Calculated properties

| compound | symmetry | functional | Debye characteristic temperature from elastic data [K] |
|---|---|---|---|
| Lu2ZnSi2 | Immm | hybrid DFT (HSE06) | 345.8 |
| Co3PdGe4 | C2/m | DFT (r2SCAN) | 393.4 |
| BaIn | P-1 | DFT (PBEsol) | 119.9 |
| HgZn4S3Se2 | Imm2 | DFT (PBEsol) | 265.4 |
| CaNiSi2 | Cmcm | DFT (PBEsol) | 494.8 |
| B3Al3As2Sb4 | P3m1 | DFT (r2SCAN) | 336.9 |
| InAl3SbAs3 | Pmm2 | MACE-MPA-0 (machine-learned potential) | 282.4 |
| FeGa | Pm-3m | rev-vdW-DF2 | 452.0 |
| MoAg | R-3m | EAM (force field) | 258.1 |
| RbBeAs | P63/mmc | DFT (r2SCAN) | 324.1 |
| AuPbBi | F-43m | MACE-MPA-0 (machine-learned potential) | 99.77 |